Crystal, Symmetry, Case, Theory, Remark, Result
tetragonal Ba2Mn2AlIn5, "I4/mmm, no. 139", -, r2SCAN, not the ground state, formation energy per atom -0.22 eV/atom
trigonal Fe3Co2Ni5, "P3m1, no. 156", "Zn incorporated on the Co sublattice (next to 6 Co and 6 Ni), 25% Zn substitution", N12, -, DOS within ~0.4 eV of EF 1.315 states/eV per atom; spin polarisation of the electronic states near the Fermi level -29.35 %; net magnetic moment of the simulation cell (spin only) 23.44 μB; largest on-site spin moment 2.365 μB